Computed values

With r2SCAN, we obtain for the (010) surface of Sc3TeSe (space group P21/m) (3.9 Å film) a surface energy per unit area of 0.8 J m⁻².
With optPBE-vdW, we obtain for the (010) surface of Ti3MoCo2Si3 (space group Amm2) (10.7 Å film) (remark: doubtful: it includes the strain energy of another functional's geometry) a surface energy per unit area of 2.6 J m⁻².
With SOGGA, we obtain for the (100) facet of tetragonal Ca1 Ga1 Rh2 Si1 (space group P4/nmm) (d_slab = 6.2 Å) (remark: doubtful: it includes the strain energy of another functional's geometry) a surface energy per unit area of 1.6 J m⁻².
Calculations on the (10-10) surface of Hf2Zr3N4 (space group P-3m1) (5.6 Å film) with SevenNet-l3i5 (machine-learned potential) yield a surface energy per unit area of 1.9 J m⁻².
Calculations on the (10-10) facet of hexagonal Al1 Te2 Y6 (space group P-62m) (d_slab = 14.2 Å) with PET-OMat-S (machine-learned potential) yield a surface energy per unit area of 0.6 J m⁻².
Calculations on the (110) facet of cubic Mo3 Ti1 (space group Fm-3m) (d_slab = 4.4 Å) with PET-OMAD-S (machine-learned potential) yield a surface energy per unit area of 2.7 J m⁻².
With PBEsol, we obtain for the (10-10) surface of Cs2ThI6 (space group P-3m1) (14.5 Å film) a surface energy per unit area of 0.1 J m⁻².
With vdW-DF-C09, we obtain for the (100) facet of tetragonal K1 Mn1 Te2 (space group I-4m2) (d_slab = 8.5 Å) (remark: doubtful: it includes the strain energy of another functional's geometry) a surface energy per unit area of 0.4 J m⁻².